DFT results

SiH3(NEt2) adsorbed on fluorinated monoclinic HfO2(-111), with 18.3 F per nm², coverage 0.76 per nm², intact by r²SCAN+rVV10 (remark: not checked against measurements; the surface is metastable, as it has a lower form; a bond of the surface opens) => adsorption energy, negative when adsorption is favourable -0.86 eV
pristine Cu(111), tetrakis(dimethylamido)molybdenum adsorbed, 0.88 nm² cell by r²SCAN+rVV10 (remark: crowded by its periodic images) => change in the cell's dipole moment on adsorption (positive if its positive end points outward) 0.92 e Å, work function change upon adsorption -1.89 eV, shift in the adsorption energy due to zero-point vibrations 0.07 eV, adsorption entropy from harmonic vibrational frequencies at 250 °C and 1 bar -262 J/(mol K)
solid Ti(C5H5)2(OMe)Cl, molecular crystal, space group Pbca, 8 formula units per primitive cell by rev-vdW-DF2 => ρ 1.568 g/cm3, lattice constant along the shortest cell axis 11.367 Å, intermediate unit cell dimension 12.439 Å, greatest of the three unit-cell edge lengths 14.649 Å
gas-phase reaction MoF3Cl2 → MoF3Cl + Cl by a collision-limit estimate on ωB97M-V//PBE0-D3(BJ) (remark: not checked against measurements) => log10 of an upper bound on the high-pressure rate constant in s⁻¹ at 200 °C -8.3, log10 of an upper bound on the high-pressure rate constant in s⁻¹ at 300 °C -3.9, log10 of an upper bound on the high-pressure rate constant in s⁻¹ at 400 °C -0.8
N(CH₃)₂ on Al-terminated theta-CuAl₂(001), 1.46 nm² cell by rev-vdW-DF2 (remark: the surface itself rearranges; may be far too high, as forms that rebuild the surface were set aside) => work function at an adsorbate density of 6.8 nm⁻² 3.33 eV
Ni_Mo in Mo₃Si(110) (Si-terminated, site depth 4.1 Å) by rev-vdW-DF2 (remark: this method missed its lab check on pure metals) => E_sub (Ni replacing Mo, vs. solid Mo and FM solid Ni) 1.12 eV
MoF₆ on clean NiSi(010) (Pnma setting, b the shortest axis), coverage 0.89 per nm², intact by r²SCAN+rVV10 (remark: partly dissociated, with a bond stretched by over 18%; the thin slab distorts; the surface is metastable, as it has a lower form; at best metastable, as a reacted form is lower in r2SCAN+rVV10) => shortest bond length between an F atom of the adsorbate and an Ni atom of the surface 2.13 Å, shortest bond length between an F atom of the adsorbate and an Si atom of the surface 1.67 Å, maximum adsorption-induced Mo–F bond length change 0.415 Å
the reaction H2O* → OH* + H* on Mo(110) precovered with 10.7 F per nm², 1.12 nm² cell by harmonic transition-state theory on rev-vdW-DF2 (remark: this method missed its lab check on clean surfaces' barriers; the layer has a lower arrangement that the search missed; the barrier may be too high, as the path starts above the reactants' lowest state) => log10 k_fwd (s⁻¹) at 200 °C 5.5, log10 k_fwd (s⁻¹) at 300 °C 6.9, log10 k_fwd (s⁻¹) at 400 °C 7.8, log10 of the site-normalized backward rate constant in s⁻¹ at unit coverages, 300 °C -2.2
gaseous Sb(OMe)3, name: trimethoxoantimony by ωB97M-V without VV10//ωB97X-D3(BJ) => dipole moment 1.24 D
RuCp2 adsorbed on bare Si0.5Ge0.5(100), with buckled dimers (p(2×2)), coverage 0.82 per nm², intact by r²SCAN+rVV10 (remark: partly dissociated, with a bond stretched by over 18%; one random arrangement of the alloy) => Bader charge on the adsorbate (net, positive for electron loss) -0.59 e, vacuum level shift upon adsorption -1.13 eV
amorphous In-Ga-Zn oxide (In:Ga:Zn = 10:1:1), O atom (bonded to 3 In and 1 Zn at 2.00 to 2.49 Å), defect-free, quenched sample 1 by HSE06 on r²SCAN geometries (remark: such values missed their lab check; a learned potential made the glass) => NQCC C_Q for ¹⁷O 1.86 MHz
Co(C₂H₅)Cl adsorbate on the Al/Co-terminated CoAl(110) facet by rev-vdW-DF2 (remark: this method missed its lab check; the program warned about an electronic state) => formation energy referenced to solid Co and gas-phase CH₄, HCl and H₂ 0.71 eV
MFM capacitor of tetragonal (P4mm) PbTiO₃ (001) with its TiN(001) top and bottom electrodes shorted, 17 cation planes thick, ending in PbO, rock-salt TiN strained to fit the film, abrupt single-domain model, planes counted from the interface that the polarization points away from by r²SCAN+rVV10 (remark: not checked against measurements; the electrode is strained by up to 8.1%) => mean net Bader charge on the cations of cation layer 1 1.32 e, mean net Bader charge on the cations of cation layer 2 2.25 e, mean net Bader charge on the cations of cation layer 3 1.42 e, mean net Bader charge on the cations of cation layer 4 2.27 e, mean net Bader charge on the cations of cation layer 5 1.42 e, mean net Bader charge on the cations of cation layer 6 2.28 e
exchange reaction MoI₄(g) + Al(CH₃)₂Cl(g) → MoClI₃(g) + Al(CH₃)₂I(g) by collision-limit rate theory on PW6B95-D3(BJ)//ωB97X-D3(BJ) (remark: not checked against measurements; no saddle was found, and the real rate may be far lower) => upper bound on log10(k∞/cm³ molecule⁻¹ s⁻¹) at 100 °C -12.2, upper bound on log10(k∞/cm³ molecule⁻¹ s⁻¹) at 200 °C -11.4, upper bound on log10(k∞/cm³ molecule⁻¹ s⁻¹) at 300 °C -10.9, upper bound on log10(k∞/cm³ molecule⁻¹ s⁻¹) at 400 °C -10.6
β-ZrF₄ (-111) facet, reaction Zr(acac)3* + F* → Zr vacancy + ZrF(acac)3(g) at a top Zr atom (originally bonded to 6 F), 1.80 nm² cell by rev-vdW-DF2//r²SCAN+rVV10 (remark: not checked against measurements) => E_des(etch product) 2.20 eV
CH₃NHC* → CH₃NC* + H* on Ni(111) by RPBE//rev-vdW-DF2 (remark: not checked against measurements) => ΔEr (each adsorbed species calculated separately) 0.06 eV